First-principles data

## bare Mo(110) surface, reaction pyridine → C5H4N* + H* (by C-H scission), in-plane cell area 1.12 nm²
r2SCAN+rVV10 results
remark: this method missed its lab check on barriers
activation energy from the adsorbed state: 0.82 eV
ΔE_TS (vs. separated reactants): -2.35 eV

## adsorbate-free m-HfO₂(-111), ligand transfer O* + NbF5 → O-NbF4* + F*, which hands F to a top Hf atom (originally bonded to 6 O), 1.31 nm² slab cell
HSE06-D3(BJ)//r2SCAN+rVV10 results
remark: not checked against measurements; a higher saddle may lie on the way
activation barrier relative to the adsorbed state: 0.46 eV
apparent activation barrier relative to the separated reactants: -3.04 eV
transition-state energy relative to the final state, E_TS − E_FS: 0.39 eV